HSE06 hybrid DFT run on wurtzite AlN [P63mc], defect pair of a Ca atom occupying an Al lattice site and a Sc atom occupying an Al lattice site (CaAl–ScAl), charge +1, spin 1, about Cs symmetry, nucleus: Al with 4 N at 1.85 to 1.94 Å, 1.94 Å from the atom with the most spin, mean of 2 alike (remark: the isotropic part lacks core polarization) finished: smallest-magnitude principal component of A(²⁷Al) = -9.98 MHz, aluminum-27 A-tensor principal value ranked second by magnitude = -11.2 MHz, largest-magnitude principal value of the ²⁷Al hyperfine tensor = -11.6 MHz